We ran r²SCAN on an Ag dopant on a B site (Ag_B) in hexagonal TaB2 (tantalum diboride) (No. 191) and found that its net Bader charge of silver is -1.01 e, its atomic magnetic moment of silver is 0 Bohr magnetons, its relaxation volume is 15.9 Å3, its shortest Ag-B interatomic distance is 2.03 Å and its shortest Ag-Ta interatomic distance is 2.61 Å.

When an In atom (neighbours O at 2.10, 2.10, 2.11, 2.16 and 2.45 Å; nearest metal In at 3.09 Å; 4.9 Å from the defect) at an O vacancy holding one H (charge 0; as H on metal; the missing O was bonded to 1 Ga and 2 Zn; nearest metals Zn at 1.6 Å, Zn at 2.0 Å, Ga at 2.3 Å, In at 3.1 Å and Ga at 3.4 Å) in amorphous mixed oxide of indium, gallium and zinc in the atomic proportions 5:1:3 is calculated with r²SCAN (remark: not checked against measurements; a learned potential made the glass; it may ionize in a larger cell; this method's Ga and In couplings were 30 to 70% too small in two measured radicals; the isotropic part lacks core polarization; this form is never the stable one in HSE06), the isotropic part of the ¹¹⁵In hyperfine tensor is 199 MHz, the smallest-magnitude eigenvalue of the In-115 hyperfine matrix is 191 MHz, the intermediate-magnitude principal value of the ¹¹⁵In hyperfine tensor is 193 MHz and the largest-magnitude principal value of the ¹¹⁵In hyperfine tensor is 214 MHz.

We ran r²SCAN + transition-state theory with a kT/h prefactor on an O vacancy in the near-interface region of SiO2 on strained Si0.75Ge0.25(001) (matched to Si) (0.1 Å into the amorphous SiO2 from interface 1, total charge +1, reaction: Si-H-Si → Si-Si + H on a nearby anion) (remark: one path at one site in one model; more than one step, with one saddle converged; not checked against measurements) and found that its order of magnitude, log10(k/s⁻¹), of the forward rate with zero-point vibrational energy correction at 125 °C is -9.5, its order of magnitude, log10(k/s⁻¹), of the forward rate with zero-point vibrational energy correction at 400 °C is -0.1, its zero-point-corrected log10 of the reverse reaction rate in s⁻¹ at 125 °C is 2.1 and its zero-point-corrected log10 of the reverse reaction rate in s⁻¹ at 400 °C is 6.7.

When the aqueous-phase reaction of H2O with Si(SiH3)(OH)2-SiH3 (Si cluster model) that breaks the Si-Si bond (1 additional explicit water molecule(s), neat water, associative pathway) is calculated with ωB97M-V/SMD//B3LYP-D4 (remark: this method missed its lab check), the ΔE_elec of the reactant complex vs. separated reactants is -34.8 kJ mol⁻¹, the electronic energy of TS1 (Si–O bond formation and 2 H transfers) relative to the separated reactants is 67.3 kJ mol⁻¹, the electronic energy of the intermediate adduct with respect to the isolated reactants is 50.1 kJ mol⁻¹, the electronic energy of the second transition state relative to the separated reactants, Si-Si breaks and H transfer is 73.8 kJ mol⁻¹ and the product complex (PC) electronic energy relative to infinitely separated reactants is -134.4 kJ mol⁻¹.

When a surface Ge atom (bonded to 3 Ge, and to N of the adsorbate; 1.6 Å below the adsorbate-free surface's top heavy atom) beside reacted Hf(NMe2)4 (turned into C8H26HfN4O (with H2O from the slab, on Ge and O)) on Ge(100)-(2×1), with one OH and one H on each dimer, and every OH on the same side of the row (coverage 0.78 per nm²) is calculated with HSE06 ΔSCF on r²SCAN+rVV10 geometries (remark: its lab check passed, but had no case like this; a 3p hole stands in for the 3d one; other products may be lower), the BE(Ge 3d5/2) relative to E_vac of the surface prior to adsorption (single-line experimental calibration) is 34.42 eV and the XPS chemical shift of Ge 3d5/2 from the substrate component is 0.47 eV.

We ran r²SCAN+rVV10//rev-vdW-DF2 on the reaction cyclo[C(CHC)CCHCHCH]* → cyclo[C(CH)CCHCHCH]* + C* on Al-terminated Ni2Al3(10-11) (remark: not checked against measurements) and found that its surface reaction energy ΔE, each adsorbate in its own cell is -0.24 eV.

We ran harmonic transition-state theory on rev-vdW-DF2 on the surface step Ni(PF3)4(ads) → Ni(PF3)3(ads) + PF3(ads) on Al/Ni-terminated NiAl(110) with a preadsorbed H coverage of 11.0 nm⁻² (cell cross-section 1.64 nm^2) (remark: this method missed its lab check on clean surfaces' barriers; may be too fast, as any rise to the separated fragments isn't counted) and found that its log10 k_fwd (s⁻¹) at 200 °C is 0.4, its log10 k_fwd (s⁻¹) at 300 °C is 2.8, its log10 k_fwd (s⁻¹) at 400 °C is 4.5 and its log10 γ (reaction probability per gas-phase collision with the surface, no blocking by the layer, 300 °C) is -10.1.

When the band of the torsion of OH bonded to Si (one mode per cell) at the reacting site before the step Hf-O-H* + ZnEt2 → Hf-O-ZnEt* + C2H6 (earlier: HfCl4 binds at O-H and loses Cl as HCl, then H2O replaces the grafted group's Cl with OH, releasing HCl (three times)) on α-cristobalite SiO2(101) with 4.9 single silanols per nm² (1.6 nm² cell) is calculated with rev-vdW-DF2 (remark: such values missed their lab check in r2SCAN+rVV10), the harmonic wavenumber is 798 cm-1.

We ran PBEsol on Co diffusion along the Σ17 (410)[001] symmetric tilt grain boundary in fcc Cu (remark: the same calculation in r2SCAN missed its lab check) and found that its E_segr vs the solute in its ground-state site in bulk Cu (<0 = bound) is 0.00 eV.

When He migration by the interstitial mechanism in Pt (Fm-3m) (at the highest saddle for diffusion in three dimensions, He next to 4 Pt) is calculated with r²SCAN (remark: run without spin, though r2SCAN would give the crystal moments; rough, from a coarse k-mesh), the relaxation volume is 10.0 Å3.

We ran rev-vdW-DF2//r²SCAN+rVV10 on NH2 on alpha-Al2O3(0001) bearing 5.1 singly coordinated OH and 5.1 bridging OH per nm² (coverage 0.73 per nm², reacted: NH3 (with H from the surface, unbound)) (remark: not checked against measurements; other products may be lower) and found that its adsorption energy with surface reaction, referenced to the gas-phase molecule (exothermic negative) is -1.55 eV.

We ran r²SCAN+rVV10 on monolayer MoTe2 with an adsorbed Pt_2 cluster (without surface reaction) (remark: this method missed its lab check) and found that its energy change on going from the flat-lying to the heaped or upright form is 0.85 eV.

When the recoil ejection of Mo from the surface of monolayer MoS2 with an areal density of 2.9 nm⁻² of F substituted on the S sublattice (outward normal kick, Mo site with 3 Mo-S and 3 Mo-F bonds to the surface, 1.51 Å down from the uppermost atom, 1.40 nm² surface cell at 0 K) is calculated with RPBE on r²SCAN geometries (remark: not checked against measurements), the vertical dissociation energy for removing a neutral molybdenum atom at fixed geometry is 8.42 eV.

When a Si dangling bond (backed by three Si, a model of the Pb1 centre) with added F near the interface of SiO2 on Si(001) (model 2) (1.1 Å into the Si from interface 2) is calculated with r²SCAN (remark: one site in one model; the site was built around H, so may be tight; a lower structure may be missing; not checked against measurements), the binding energy (positive = bound) relative to interstitial F located 7.2 Å into the Si, with the Fermi level at the Si valence band maximum is 2.51 eV, the energy gained on trapping F from an interstitial site 7.2 Å deep in the Si with EF at Si midgap is 2.89 eV and the F binding energy referenced to an interstitial site 7.2 Å inside the Si (Fermi energy at the CBM of Si, positive if favorable) is 2.78 eV.

When the reaction O-H* + O-TiI3* → (O)2TiI2* + HI (later ligand exchange; following O-H* + TiI4 → O-TiI3* + HI; the grafted Ti is bonded to one O and one OH of the surface) on hydroxylated TiO2 (anatase) (001), 4.7 terminal OH/nm^2 (periodic surface cell, 1.28 nm²) is calculated with r²SCAN+rVV10 (remark: this method missed its lab check on barriers), the barrier height is 0.41 eV, the reverse activation energy from the adsorbed products is 0.27 eV and the ΔE‡_overall, largest rise from any state to a subsequent one, desorption step included is 0.43 eV.

We ran r²SCAN on r²SCAN+rVV10 geometries on a surface Si atom (bonded to 3 C, and to Cl of the adsorbate; level with the adsorbate-free surface's top heavy atom) beside reacted HCl (split into Cl (on Si) and H (on C)) on bare 4H-SiC(11-20) (coverage 0.93 per nm²) (remark: other products may be lower) and found that its ground-state Bader charge of Si is 2.80 e and its final-state Bader charge of Si, including the core-hole charge is 1.98 e.

We ran RPBE//rev-vdW-DF2 on the reaction RuO3(OH)* + H* → RuO3* + H2O* on Al/Ru-terminated RuAl(110) (remark: this method puts whole depositions too far uphill) and found that its surface reaction energy ΔE, each adsorbate in its own cell is 0.34 eV.

When the aqueous cleavage of the Si-Si bond of Si(OH)F-Si on an edge of a ten-atom cage cut from silicon and capped with H, as on a (100) face (a cluster model of silicon) by acid hydrolysis with H3O⁺ (3 additional explicit H₂O, etchant at 1 mol L⁻¹, associative reaction path) is calculated with PBE0-D3(BJ)/SMD//B3LYP-D4 (remark: this method missed its lab check; probably too high, as the hydronium must stay beside the bond), the maximum Gibbs energy rise from the reactants or any minimum to a later transition state at 25 °C is 121.7 kJ mol⁻¹ and the per-bond log10 TST rate (rate in s⁻¹) for 1 M etchant at T = 25 °C is -8.5.

When the SiCl3OH···H2O precursor complex on the gas-phase protolysis pathway to SiCl2(OH)2 + HCl (multiplicity: singlet) is calculated with ωB97X-D3(BJ), the r(Si–Cl) of the scissile bond is 2.04 Å, the Mayer bond index of the Si-Cl bond that the reaction cleaves is 1.18, the r(H–O) of the scissile bond is 0.97 Å, the Mayer bond index of the H-O bond that the reaction cleaves is 0.98, the separation of the silicon and oxygen atoms between which the reaction forms a bond is 3.40 Å and the MBO of the Si–O bond that forms in the reaction is 0.05.

When substitutional Bi on the Ru site in amorphous Ru80P20 (averaged over the different sites) is calculated with r²SCAN (remark: not checked against measurements; a learned potential made the glass; some hops differ from the host atom's; sites were chosen for an easy hop of the host's atom), the binding energy of the solute–V_Ru pair at neighbouring sites (positive = bound) is 0.93 eV.

When the reaction Zr-O + NH3 → Zr-NH2 + H-O of one molecule with one Zr-O bond in ZrSiO4 in non-crystalline form (at one Zr–O–Zr bridge of 116° chosen for a low-energy transition state and product, scissile bond 1.93 Å, 7 O around the attacked Zr, 2 Zr around the leaving O) is calculated with r²SCAN+rVV10 (remark: a learned potential made the glass; other bonds change too), the ZPE(pre-reaction complex) − ZPE(free molecule) − ZPE(empty glass) is 0.15 eV.

When a shorted capacitor of tetragonal (P4mm) BaTiO3 (001) between Fe(001) electrodes (16 cation planes thick, ending in TiO2 below and BaO above, bcc Fe strained to fit the film, abrupt single-domain model, polarized away from the top interface) is calculated with r²SCAN+rVV10 (remark: not checked against measurements; carriers spilled into the film in r2SCAN+rVV10, so barriers and fields reflect a pinned band edge, not the interface), the out-of-plane internal field E_int in the film (positive if parallel to the polarization) is 0.1 MV/cm.

We ran HSE06 on r²SCAN geometries on an O atom (bonded to 2 In and 2 Zn; 3.40 Å from the defect) at interstitial H (charge -1; as a hydroxyl; nearest metals Zn at 2.3 Å, In at 2.5 Å, Ga at 2.8 Å, In at 3.0 Å and Zn at 3.2 Å) in amorphous In-Ga-Zn oxide (In:Ga:Zn = 5:1:6) (remark: such values missed their lab check; a learned potential made the glass; it may ionize in a larger cell; metals trap two of the electrons, and in HSE06 such forms are almost never as stable as charge +1; includes a lasting rearrangement of the glass) and found that its oxygen-17 quadrupolar coupling C_Q is -3.22 MHz.

We ran r²SCAN on HSE06 geometries on an Au dopant on a Mg site (Au_Mg) in periclase (magnesium oxide) (charge +2, spin 1/2, about D4h symmetry, nucleus: Mg with 6 O at 2.05 to 2.18 Å, 3.04 Å from the atom with the most spin, mean of 8 alike) and found that its magnesium-25 quadrupole coupling constant eQV_zz/h is 2.73 MHz and its net unpaired spin inside the atomic Voronoi polyhedron is -0.002 electrons.

When the band of the scissor of NH2 bonded to Hf and Si (mixed with the scissor of NH2 bonded to Hf; scissor of NH2 bonded to Si; 2 modes per cell) at the reacting site after the step N-HfCl(NH2)2* + NH3 → N-Hf(NH2)3* + HCl (earlier: HfCl4 binds at N-H and loses Cl as HCl, then NH3 replaces the grafted group's Cl with NH2, releasing HCl (twice)) on β-Si3N4(0001) (NH2: 6.0 nm⁻², NH: 6.0 nm⁻²) (supercell cross-section 1.5 nm²) is calculated with r²SCAN+rVV10 (remark: not checked against measurements; the product may have lower forms), the per-cell infrared absorption intensity for light polarized normal to the surface is 0.4 km/mol.

We ran r²SCAN on a Ga atom (bonded to 4 O and 1 H; to 5 O without the defect; 1.75 Å from the defect) at an O vacancy holding two H (charge +2; as one H on metal and a hydroxyl; the missing O was bonded to 2 Ga and 1 Zn; nearest metals Ga at 1.8 Å, Ga at 1.9 Å, Zn at 3.2 Å, Ga at 3.4 Å and Ga at 3.5 Å) in amorphous GaZnO_x (Ga/Zn = 2/1) (remark: not checked against measurements; a learned potential made the glass; without the cell's charged background, about 0.2 eV higher per unit of positive charge; with the core hole its sign may differ) and found that its Ga 1s binding energy shift without final-state effects, relative to the Ga average in the defect-free film is 0.79 eV and its defect-induced initial-state shift in the Ga 1s binding energy of the same atom is 0.74 eV.

We ran HISS on an Ag dopant on a Hf site (Ag_Hf) in HfZrO4 (HZO) (No. 7) (spin state with total moment 1 μB for defect charge -2 and 0 μB for defect charge -3) (remark: the host also self-traps holes; from an extrapolated curve; such barriers missed their lab check, and real ones can be far lower) and found that its classical hole-capture energy barrier from the crossing of the configuration-coordinate curves, initial charge -3 is 1.28 eV.

When Ga_Sn in a puckered SnSe single layer without substrate is calculated with HSE06, the most positive thermodynamically stable charge is 1 e and the minimum stable charge state is -1 e.

When decohesion at a (100) layer of platinum atoms substituting for titanium in cubic TiN (titanium nitride) (No. 225) (areal density of Pt 2.79 per nm² (1 every 4 planar primitive cells), neutral cell, cut across a 2.12 Å interlayer gap, mixed Ti/N termination on each face) is calculated with r²SCAN, the cleavage stress σ at an opening of 0.25 Å (unrelaxed) is 23.7 GPa, the cleavage stress σ at an opening of 0.33 Å (unrelaxed) is 24.4 GPa, the cleavage stress σ at an opening of 0.45 Å (unrelaxed) is 23.1 GPa, the cleavage stress σ at an opening of 0.65 Å (unrelaxed) is 18.5 GPa, the cleavage stress σ at an opening of 0.9 Å (unrelaxed) is 13.7 GPa and the cleavage stress σ at an opening of 1.4 Å (unrelaxed) is 7.51 GPa.

When an O atom (bonded to 2 In and 1 Ga at 1.87 to 2.15 Å) in amorphous InGaO_x (In/Ga = 1/2) (pristine structure from quench run 6) is calculated with r²SCAN with semicore states (remark: such values missed their lab check; a learned potential made the glass), the oxygen-17 quadrupolar coupling C_Q is 4.07 MHz.

We ran LC-ωPBE-D3(BJ)/SMD//B3LYP-D4 on the aqueous etching reaction in which HF acts with HCl to split the Si–N bond of Si(NHSiH3)2(NH2)-NH2 (a model cluster for Si3N4) (associative route in 1 M pre-associated etchant with 3 extra explicit solvent waters, an alternative to the lowest-lying route located) (remark: this method missed its lab check; ωB97M-V's Si-N barriers are far below those from measured etch rates) and found that its maximum Gibbs energy rise from the reactants or any minimum to a later transition state at 25 °C is 43.6 kJ mol⁻¹.

We ran r²SCAN+rVV10 on P42/nmc tetragonal HfO2:(Sc,H), Sc on 6.25% of cation sites, H on 3.12% of anion sites (relaxed lattice parameters and positions (zero stress), one Hf30Sc2O62H2 SQS, no configurational averaging) (remark: this method missed its lab check; the cell is held, and may deform if free) and found that its mean static dielectric constant at fixed strain is 59.0, its lowest eigenvalue of the clamped static dielectric tensor is 18.0, its intermediate principal low-frequency dielectric constant at constant strain, ionic plus electronic is 74.8 and its highest principal static relative permittivity at constant strain is 84.3.